First-principles data

| Compound | Case | Method | Remark | Shortest Cl-Ti distance from the solute [Å] | Shortest Cl-Ru distance from the solute [Å] | Hirshfeld magnetic moment of the Cl solute [μB] | Voronoi volume of the Cl solute [Å³] |
|---|---|---|---|---|---|---|---|
| Cl solute at the coincidence interface between Ru(0001) and Ti(0001) | most stable site, 1 solute atom per 1.01 nm² of interface area, commensurate at 16:13 surface cells, rotation 13.9°, ε(Ti) = 2.2% and 2.2% | r2SCAN | an idealized interface, with no sites tried inside the Ti; a lower structure may exist; a lower, rearranged form isn't counted | 2.33 | 2.37 | 0.00 | 14.7 |